- the reaction CH3CH2I* → CH2CH2I* + H* on Mo(110) precovered with 5.3 I per nm², 1.12 nm² cell: harmonic transition-state theory on optB88-vdW//rev-vdW-DF2 (remark: the same calculation in rev-vdW-DF2 missed its lab check on clean surfaces' barriers; the barrier may be too high, as the path starts above the reactants' lowest state; any barrier to entering the layer is left out; the saddle is mainly another motion than the bond's breaking; further bonds break past the saddle) log10 of the reactive sticking coefficient at 300 °C, neglecting site blocking by the layer -1.4